Q: What does r2SCAN give for NbVB3 [Cmcm]?
A: The ΔE_f is -0.82 eV/atom.

Task: estimate the r2SCAN result for SrZnAsF [P4/nmm].
Answer: fluorine electric field gradient (V_zz) 0.58 ×10²¹ V/m² and η of the EFG at F 0.00

Task: estimate the r2SCAN result for SrPd3AuIn [P-6m2].
Answer: number of 4d electrons per palladium atom in filled states 9.4, DOS-weighted average of E − E_F over occupied Pd 4d states -2.61 eV, number of 5d electrons per gold atom in filled states 9.7, DOS-weighted average of E − E_F over occupied Au 5d states -4.55 eV, number of 5s electrons per indium atom in filled states 1.3 and DOS-weighted average of E − E_F over occupied In 5s states -5.95 eV

Task: estimate the r2SCAN result for ZrCu5Al7 [Imm2].
Answer: average Bader volume per Zr atom 16.1 Å^3, average Bader volume per Cu atom 17.6 Å^3 and average Bader volume per Al atom 11.4 Å^3